Simulation summary

- (0001)-oriented β-Si3N4 with 6.0 NH2 and 6.0 NH surface species per nm², band of the rock of CH3 bonded to Si (mixed with the antisymmetric Si-C stretch of CH3 bonded to Si; skeletal bend at Si bonded to two C and two N; the 2nd highest in wavenumber of 4 such; one mode per cell) at the reacting site after the step N-H* + SiMe3(NMe2) → N-SiMe2(NMe2)* + CH4, 1.5 nm² supercell: rev-vdW-DF2 (remark: not checked against measurements; the product may have lower forms) IIR per cell (E ⊥ surface) 7.2 km/mol
- Hf0.5Zr0.5O2 (Pca2₁) doped with Ce at 6.25% of the cation sublattice, (111) growth plane, +3% biaxial strain, disorder represented by a single quasi-random Hf15Zr15Ce2O64 supercell: r2SCAN meta-GGA (remark: not checked against measurements) a-axis lattice constant 5.359 Å, b-axis lattice parameter 5.150 Å, cell length c 5.154 Å
- pristine Co(0001), O atom (bonded to C, and to Co of the surface) of intact adsorbed HCOOH, surface coverage 1.19 nm⁻²: r²SCAN ΔSCF on r²SCAN+rVV10 geometries O 1s binding energy (referenced to the Fermi level, calibrated to one measured line) 532.05 eV
- atomic O/Cu(110), clean surface, coverage of 0.93 nm⁻²: RPBE shortest bond length between an O atom of the adsorbate and an Cu atom of the surface 2.07 Å
- the reaction CNH2* → CNH* + H* on Si-terminated C54-TiSi2(111): harmonic transition-state theory on r²SCAN+rVV10//rev-vdW-DF2 (remark: the same calculation in rev-vdW-DF2 missed its lab check on barriers) base-10 logarithm of the forward reaction rate constant in s⁻¹ at 200 °C 3.2, base-10 logarithm of the forward reaction rate constant in s⁻¹ at 300 °C 4.9, base-10 logarithm of the forward reaction rate constant in s⁻¹ at 400 °C 6.1
- Hf0.5Zr0.5O2 with the monoclinic P21/c crystal structure, epitaxially strained to the (111) plane of the polar phase at -1% biaxial strain, in its own lowest-energy orientation, single Hf16Zr16O64 SQS: r2SCAN meta-GGA (remark: not checked against measurements; the monoclinic phase is strongly distorted) εr^S (static, mean) 22.9, clamped out-of-plane static permittivity, long axis ≈55° and twofold axis ≈55° from the film normal, normal within its acute angle 21.1, ⟨ε∞⟩ 4.69, ε_min^S (static, smallest principal value) 15.9, intermediate principal static dielectric constant (strain-clamped) 22.4, highest principal static relative permittivity at constant strain 30.4
- clean TiN(100), reaction [C4H9O3P]H* + HfCl4 → [C4H9O3P]HfCl3* + HCl at a full inhibitor layer of butylphosphonic acid (bound by BuPO3H2 → PC4H10O3* + ½ H2; 5.6 per nm²), 1.78 nm² supercell, gas pressure 10 Pa: transition-state theory on optB88-vdW//r²SCAN+rVV10 (remark: not checked against measurements; from a constrained structure, not a true saddle; its electronic state is in doubt; with estimated vibrations) Arrhenius activation energy of the reaction from the adsorbed state at 250 °C 5.06 eV, log10 of the first-order rate constant for reaction of the adsorbed species, in s⁻¹, at 250 °C -37.2
- 4H-SiC [P6_3mc], Sc-H pair (Sc(Si)–H(i)), 4H polytype, charge -2, Cs symmetry, local vibrational mode: the 2nd highest of 3: HSE06 at r²SCAN's lattice harmonic wavenumber for a supercell of 96 lattice sites with single-k-point sampling 1337 1/cm
- cyclo[CCCCHCH] adsorbed on Sc/Si-terminated ScSi(010) (axes c < a < b): rev-vdW-DF2 closest C(ads)–Si(surf) contact 1.90 Å, closest C(ads)–Sc(surf) contact 2.16 Å, max. C-C bond length (adsorbate) 1.48 Å, carbon–hydrogen bond length in the adsorbate 1.09 Å
- reaction cyclo[CH(Si)CHCHCHCH]* → (Cp)* + Si* on Si-terminated tetragonal MoSi2(112): RPBE//rev-vdW-DF2 (remark: not checked against measurements; the surface itself rearranges) ΔE_rxn (species adsorbed separately) -0.05 eV
- the gas-phase ion-pair formation e⁻ + LuI2 → LuI⁺ + I⁻ + e⁻: ωB97M-V//ωB97X-D3(BJ) (remark: not checked against measurements) thermodynamic threshold (T = 0 K) 7.10 eV
- Al(CH3)Cl2(a) → AlCl2(a) + CH3(a) at the Al-terminated Al3Ti(110) surface: RPBE//rev-vdW-DF2 (remark: this method puts whole depositions too far uphill) ΔE_rxn (species adsorbed separately) 0.28 eV